Computed values

Compound & Symmetry & Case & Theory & Computed energy band gap [eV] & measured \\
\hline
Ge1 Hf1 O8 Si2 & Cmm2 & - & hybrid DFT (HSE06) & 4.65 & - \\
C6 Ge1 Si5 & P31m & - & DFT (PBEsol) & 2.20 & - \\
Mo3 Ru1 & Pm$\bar{3}$n & - & DFT (r2SCAN) & 0.00 & band gap = 0 eV (A15, a metal, no gap) \\
barium hexafluoronickelate(IV) (BaNiF$_6$) & R$\bar{3}$m & - & r2SCANh & 3.31 & - \\
BaMn2Bi2 & I4/mmm & at 0.5 GPa & PBEsol+DMFT & 0.00 & - \\
ordered Mg$_{0.5}$Zn$_{0.5}$Se$_{0.25}$Te$_{0.75}$ & P$\bar{4}$m2 & - & PBE0 & 3.17 & - \\
Cu1 P1 Si1 Zr1 & P4/nmm & - & r2SCAN+rVV10 & 0.00 & - \\
Mg2 Ti3 & R$\bar{3}$m & -2.4% equibiaxial strain in (0001), other strain components zero & DFT (r2SCAN) & 0.00 & - \\
Ba1 Cd1 O1 Po1 & P6$_3$mc & - & hybrid DFT (HSE06) & 1.52 & - \\
ordered Sc$_{0.25}$In$_{0.25}$Al$_{0.5}$N & P$\bar{4}$m2 & at p = 15 GPa & DD-r2SCANH & 3.95 & - \\
Al1 Ga2 N1 P2 & Imm2 & (001) in-plane biaxial strain of -2% & SCAN & 0.48 & - \\
Ni1 Sb1 Te1 & Pmn2$_1$ & - & hybrid DFT (HSE06) & 0.00 & - \\
Cl2 O2 Sc1 V1 & Pmm2 & - & r2SCAN+rVV10 & 0.24 & - \\
Rh1 Ti2 Zr1 & P4/mmm & - & DFT-LDA & 0.00 & - \\
Hg6 Mg1 Se5 Te2 & R3m & (0001) in-plane biaxial strain of -0.8% & hybrid DFT (HSE06) & 0.00 & - \\
La3AsP & C2/m & - & HSE12 & 0.00 & - \\